According to PET-OMat-S (machine-learned potential), P substituting for As in CaNi2SiAs (I4mm) (1 in 5) has a substitutional energy of -0.53 eV. According to HSE, a Nb substitutional on Ta (NbTa) in barium tantalum oxide (Ba$_3$Ta$_2$O$_7$) (I4/mmm, #139) (1 of 4 replaced) (remark: doubtful: it includes the strain energy of another functional's geometry) has a substitutional energy of 0.02 eV. At the r²SCAN level, a Ge substitutional on P (GeP) (site 2 of 2) in Cu$_3$P$_2$O$_8$ (R3, #146) (1 of 4 replaced) (remark: not the ground state) shows a substitutional energy of 3.59 eV. According to r²SCAN, cobalt palladium boride (CoPdB$_2$) (P2$_1$/c, #14) has a DOS near E$_F$ (about ±0.4 eV) of 0.443 states/eV per atom. According to SG4, monoclinic SnZnGeO5 (C2/c, #15) has an electron effective mass m* of 0.26 m0. According to HSE, an Al substitutional on Ge (AlGe) (site 3 of 3) in ordered Sn$_{0.25}$Ge$_{0.75}$O$_2$ (Pmmm, #47) (1 of 9 replaced) (remark: doubtful) has a net spin magnetic moment per cell of 1 μB. At the GGA-PBEsol level, Si substituting for O in rock-salt SrO (Fm-3m) (1 in 16) shows a net spin magnetic moment per cell of 1.999 μB and a largest atomic spin magnetic moment of 0.468 μB. According to r²SCAN+SOC, a Zr substitutional on Ta (ZrTa) (12-fold site) in tantalum boride (Ta$_3$B$_2$) (P4/mbm, #127) (1 of 24 replaced) (remark: doubtful: the average over energy may be far from the value at the Fermi level itself, and can even change the other way) has a DOS near E$_F$ (about ±0.4 eV) of 0.299 states/eV per atom. At the GGA-PBEsol level, the (101) surface of Sc4ZrRh5 (P4/mmm) (12.4 Å film) shows a workfunction of 3.59 eV. According to r²SCAN, Cd$_4$Hg$_2$Se$_5$Te (Cm, #8) has an a-axis length of 16.25 angstrom, a b-axis lattice constant of 4.403 angstrom and a cell length c of 10.46 angstrom. At the r²SCAN level, the (1 0 1) face of magnesium zirconium arsenide (MgZr$_2$As$_2$) (P4/mbm, #127) (12.8 Å slab) shows a workfunction of 3.71 eV. According to HSE, a Br substitutional on Te (BrTe) in TaSiTe (P4/nmm, #129) (1 of 8 replaced) has a DOS near E$_F$ (about ±0.4 eV) of 0.383 states/eV per atom.